gas-phase dissociative electron attachment e⁻ + PtMe → Pt⁻ + CH3
functional: r²SCAN-D4//ωB97X-D3(BJ)
remark: not checked against measurements
reaction threshold energy from thermochemistry at 0 K: 0.89 eV

the gas-phase dissociative electron attachment e⁻ + V(OH) → V⁻ + OH
functional: CCSD(T)//ωB97X-D3(BJ)
remark: not checked against measurements
reaction threshold energy from thermochemistry at 0 K: 3.99 eV